When a neutral indium vacancy in SrPdIn (P31m) (27 atoms/cell) is calculated with DFT (PBEsol), the density of electronic states g(E) within roughly 0.4 eV on either side of the Fermi level is 0.538 states/eV per atom.

When a neutral Co-on-Ir antisite (next to 8 Ir and 5 Si) in Ir3CoSi2 (Pmc21) (24-atom cell) is calculated with HSE06 hybrid DFT, the density of electronic states g(E) within roughly 0.4 eV on either side of the Fermi level is 0.274 states/eV per atom, the spin polarisation near the Fermi level is 4.32 %, the net spin magnetization integrated over the cell is 9.213 Bohr magnetons and the maximum site-projected spin moment is 2.133 Bohr magnetons.

We ran GFN1-xTB (tight binding) on a neutral carbon vacancy in Ge5Si2C (Cmm2) (32 atoms/cell) (remark: doubtful: a label or description may not fit the structure that was computed) and found that its density of electronic states g(E) within roughly 0.4 eV on either side of the Fermi level is 0.359 states/eV per atom.

We ran BEEF-vdW on Bi substituting for Ti (7-fold site) in Ti5Se4 (I4/m) (6.67% Bi) and found that its density of electronic states g(E) within roughly 0.4 eV on either side of the Fermi level is 0.756 states/eV per atom.

We ran DFT-LDA on L12 CoPt3 and found that its density of electronic states g(E) within roughly 0.4 eV on either side of the Fermi level is 1.390 states/eV per atom, its spin polarisation near the Fermi level is -41.61 % and its maximum site-projected spin moment is 1.743 Bohr magnetons. Experimentally, it has an ordered moment of 1.64 μB (L1_2 ordered, for Co, bulk, chemically ordered, polarized neutron scattering).

When scandium replacing titanium in TiNi2Si6 (P-3m1) (1 out of 4) is calculated with HSE06 hybrid DFT, the density of electronic states g(E) within roughly 0.4 eV on either side of the Fermi level is 0.236 states/eV per atom.

When lithium replacing vanadium (7-fold site) in V5S4 (I4/m) (1 out of 15) is calculated with r2SCAN meta-GGA (remark: doubtful: the average over energy may be far from the value at the Fermi level itself, and can even change the other way), the density of electronic states g(E) within roughly 0.4 eV on either side of the Fermi level is 0.556 states/eV per atom.

When Fe4Pt3Ni5 (Pm) is calculated with BLYP, the density of electronic states g(E) within roughly 0.4 eV on either side of the Fermi level is 0.961 states/eV per atom, the spin polarisation near the Fermi level is -51.34 % and the maximum site-projected spin moment is 2.820 Bohr magnetons.